First-principles data

| Formula | Symmetry | System | Theory | Remark | ΔEf relative to the most stable Rh site (Ni-rich limit set by E_f = 0 for a native defect) [eV] | ΔEf relative to the most stable Rh site (Al-rich limit set by E_f = 0 for a native defect) [eV] | Formation energy relative to the most stable Rh site, at the midpoint of the chemical potential range [eV] |
|---|---|---|---|---|---|---|---|
| nickel monoaluminide | Pm-3m, No. 221 | substitutional rhodium on the aluminum site | RPBE | not checked against measurements | 0.58 | 2.40 | 1.49 |